Calculated properties

At the HSE06 level, a Si vacancy with added 3 H near the interface of SiO₂ on Si(001) (model 2) (2.7 Å into the Si from interface 1) (remark: one site in one model; includes a wider rearrangement of the stack; not checked against measurements) shows a binding energy (positive if bound) relative to 3 separate atoms of interstitial H 7.0 Å into the Si (Fermi level at the VBM of Si) of 4.64 eV, a binding energy (positive if bound) relative to 3 separate atoms of interstitial H 7.0 Å into the Si (Fermi level at mid-gap of Si) of 6.11 eV and a binding energy (positive if bound) relative to 3 separate atoms of interstitial H 7.0 Å into the Si (Fermi level at the CBM of Si) of 5.14 eV.
At the ωB97X-D3(BJ) level, the transition state of the gas-phase protolysis IrF6 + CH3SH → Ir(CH3S)F5 + HF (doublet path) shows an absolute frequency of the imaginary mode of 938 cm^-1, a Hirshfeld partial charge summed over the first reactant's atoms of -0.46 e and a net spin population on the first reactant fragment of 1.07.
According to ωB97X-D3(BJ), gaseous MnCp(CO)2(PH3)⁺ (doublet, cation of: dicarbonyl(cyclopentadienyl)(phosphine)manganese) has a Hirshfeld charge of the manganese atom of 0.07 e, a Hirshfeld partial charge on the cyclopentadienyl (Cp) ligand of 0.33 e, a stockholder (Hirshfeld) charge on each carbon monoxide ligand of 0.11 e, a net charge on coordinated phosphine from Hirshfeld population analysis of 0.38 e, an unpaired spin population on manganese from Hirshfeld analysis of 0.95 and a sum of Hirshfeld atomic spin populations over the Cp ligand of 0.00.
According to r2SCAN ΔSCF on r2SCAN+rVV10 geometries, a C atom (bonded to 3 H and N; C-N 1.47 Å; one of 3 alike) of intact adsorbed SiH2(NMe2)2 on Ru(0001), with a quarter layer of O in hcp hollows (2×2) (coverage 0.99 per nm²) (remark: its lab check passed, but had no case like this; at best metastable, as a reacted form is lower; a bond of the surface opens) has a C 1s core-level binding energy (CLBE, Fermi-level reference, aligned to one measured peak) of 284.76 eV.
At the HISS + transition-state theory with r2SCAN prefactors level, hydrogen interstitial defect in amorphous In-Ga-Zn oxide of metal composition In:Ga:Zn = 3:1:1 (mean over samples) (remark: a learned potential made the glass; the activation energy is too high, to judge by measurements) shows a log10 D (cm²/s) at 100 °C, EF at the CBM, with trapping in charge state -1 of -18.8.
At the CCSD(T)//ωB97X-D3(BJ) level, the gas-phase ion-pair formation e⁻ + YCl3(SMe2) → YCl2(SMe2)⁺ + Cl⁻ + e⁻ (remark: not checked against measurements) shows a minimum energy thermochemically required for the reaction at 0 K of 7.65 eV.
According to r²SCAN, tetragonal MgF₂ [P4₂/mnm, no. 136] (rutile-type structure, in tension along [001], other stresses relaxed) (remark: past the first instability in r2SCAN) has a volumetric strain at a tensile strain of 20% of 9.6 %, a volumetric strain at a tensile strain of 22.5% of 11.1 %, a volumetric strain at a tensile strain of 25% of 12.5 %, a volumetric strain at a tensile strain of 27.5% of 14.0 %, a volumetric strain at a tensile strain of 30% of 15.5 % and a volumetric strain at a tensile strain of 32.5% of 17.3 %.
At the PBEsol level, K on Ga's site in β-Ga2O3 [C2/m] (octahedral Ga site, charge -2) shows a distance between K and its nearest O neighbour of 2.28 Å, a spring constant for stretching between potassium and the closest oxygen atom of 6.4 eV/Å², a K–O distance (2nd to 3rd nearest O atoms) of 2.36 Å, a bond-stretching force constant between potassium and each of its 2nd to 3rd closest oxygen atoms of 4.8 eV/Å², a 4th to 6th shortest K–O interatomic distance of 2.44 Å and a K–O stretching force constant for the 4th to 6th nearest O atoms of 3.3 eV/Å².